am-InGaZnO$_{4}$, O atom (bonded to 1 In and 2 Ga; 3.47 Å from the defect) at interstitial H (charge -1; as H on metal; nearest metals Zn at 1.7 Å, Zn at 1.7 Å, Ga at 2.8 Å, Zn at 3.4 Å and Ga at 3.5 Å) by LAK on r2SCAN geometries (remark: such values missed their lab check; a learned potential made the glass; usually not the lowest form at this charge; includes a lasting rearrangement of the glass) -> quadrupole coupling C_Q of ¹⁷O 4.78 MHz